First-principles data

Crystal & Space group & System & Theory & Remark & Result \\
\hline
vacancy-ordered double perovskite Cs$_2$HfI$_6$ & - & (110) plane strained biaxially by +2% & PBE0@PBE & - & calculated band gap 4.0 eV \\
Sr2RuNbO6 & P4/mmm & - & PBE+rVV10L & - & net moment 0.1 μB per atom \\
rhombohedral Sr$_3$FeNiO$_6$ & R-3c, rhombohedral & - & PBE+U & - & net moment 0.4 μB per atom \\
NaBiO2 & R-3m & - & MACE-MPA-0 (machine-learned potential) & without LO-TO splitting & top optical phonon 457 cm⁻¹ \\